First-principles data

orthorhombic KVO<sub>2</sub>(SO<sub>4</sub>)·H<sub>2</sub>O [P2<sub>1</sub>2<sub>1</sub>2<sub>1</sub>, no. 19] by DFT-r2SCAN => electron occupation of the 3p subshell per potassium atom 6.0, occupied K 3p band centre relative to the VBM -10.73 eV, electron occupation of the 3d subshell per vanadium atom 2.9, occupied V 3d band centre relative to the VBM -3.38 eV, electron occupation of the 1s subshell per hydrogen atom 0.3, occupied H 1s band centre relative to the VBM -6.81 eV
β-LiIO<sub>3</sub> by DFT-HSE06 => calculated bandgap energy 5.2 eV [lab value: LiIO3 (P63): optical gap 4.0 eV (single crystal, approximate one-photon absorption edge)]
tetragonal PdSe [P4<sub>2</sub>/mbc, no. 135] by DFT-HSE06 => calculated minimum direct energy gap 0.99 eV, calculated band gap including spin-orbit coupling 0.89 eV [lab value: PdSe (B34, P42/m): band gap 0.2 eV (polycrystal, thermal gap, n-type)]
orthorhombic SrEuMnSe<sub>3</sub> [Cmcm, no. 63] by r2SCAN+rVV10 => magnitude of the Eu quadrupole coupling constant 121 MHz, highest zero-field quadrupole resonance frequency of the Eu nuclei 35.4 MHz, Mn-site V<sub>zz</sub> -2.41 ×10²¹ V/m², Mn quadrupolar asymmetry parameter η<sub>Q</sub> 0.84, magnitude of the Mn quadrupole coupling constant 19.2 MHz, highest zero-field quadrupole resonance frequency of the Mn nuclei 5.22 MHz
tetragonal Sc<sub>5</sub>Au<sub>4</sub>Ga [P4/mmm, no. 123] by DFT-r2SCAN => scandium 3d density of states at the Fermi energy per eV per scandium atom 0.76, gold 5d density of states at the Fermi energy per eV per gold atom 0.094, gallium 4s density of states at the Fermi energy per eV per gallium atom 0.025, gallium 4p density of states at the Fermi energy per eV per gallium atom 0.26
tetragonal Co<sub>2</sub>AlSi [P4/mmm, no. 123] by DFT-r2SCAN => volume 11 Å³/atom
Zr2FeIr9 [P4/mmm] by DFT-r2SCAN => bulk elastic modulus 295 GPa
tetragonal Ti<sub>2</sub>Ni<sub>3</sub>PdAl<sub>2</sub> [P-4m2, no. 115] by DFT-r2SCAN => titanium 3d density of states at the Fermi energy per eV per titanium atom 1.28, nickel 3d density of states at the Fermi energy per eV per nickel atom 0.81, palladium 4d density of states at the Fermi energy per eV per palladium atom 0.36, aluminum 3p density of states at the Fermi energy per eV per aluminum atom 0.37
orthorhombic CdSbS<sub>2</sub>Cl [Pnma, no. 62] by DFT-r2SCAN => average QTAIM charge of Cd 1.10 e, average QTAIM charge of Sb 1.33 e, average QTAIM charge of S -0.88 e, average QTAIM charge of Cl -0.66 e
La3Mg2Pd6 [Im-3m] by DFT-r2SCAN => C<sub>11</sub> 94.3 GPa, C<sub>12</sub> 62.9 GPa, C<sub>44</sub> 43.5 GPa
tetragonal Y<sub>2</sub>NiIr<sub>4</sub>Ga<sub>3</sub> [P-4m2, no. 115] by DFT-r2SCAN => first-neighbor distance r(Ir–Ga) 2.43 Å, first-neighbor distance r(Ni–Ir) 2.48 Å, first-neighbor distance r(Y–Ir) 3.13 Å
trigonal Nb<sub>3</sub>Fe<sub>8</sub>Pt [P3m1, no. 156] by DFT-r2SCAN => Drude plasma energy ħΩ_p 2.17 eV, RMS Fermi velocity 1.52 ×10⁵ m/s, product of resistivity and mean free path 17.6 ×10⁻¹⁶ Ω m², minimum plasma frequency 2.00 eV, plasma frequency along the direction where it is highest 2.25 eV, ρ<sub>0λ</sub> along the best axis 16.4 ×10⁻¹⁶ Ω m²
tetragonal Co<sub>4</sub>Ir<sub>3</sub> [I4/mmm, no. 139] by DFT-r2SCAN => volume 13 Å³/atom
tetragonal Lu<sub>2</sub>Ni<sub>2</sub>In [P4/mbm, no. 127] by DFT-r2SCAN (remark: metallic, and in good metals electrons carry most of the heat) => ratio of bulk modulus to shear modulus 2.25, compressional wave velocity 3.87 km/s, shear sound velocity 2.04 km/s, average sound velocity 2.28 km/s, T<sub>Debye</sub> 257 K, minimum lattice contribution to the thermal conductivity 0.63 W/(m·K)
tetragonal Ag<sub>4</sub>Au<sub>4</sub>Sn [I4/mmm, no. 139] by DFT-r2SCAN => calculated band gap including spin-orbit coupling 0.00 eV
orthorhombic BeGeAsP [I2<sub>1</sub>2<sub>1</sub>2<sub>1</sub>, no. 24] by DFT-r2SCAN => electron occupation of the 4s subshell per germanium atom 1.3, occupied Ge 4s band centre relative to the VBM -9.51 eV, electron occupation of the 4p subshell per germanium atom 2.4, electron occupation of the 4s subshell per arsenic atom 1.4, occupied As 4s band centre relative to the VBM -11.15 eV, electron occupation of the 4p subshell per arsenic atom 3.5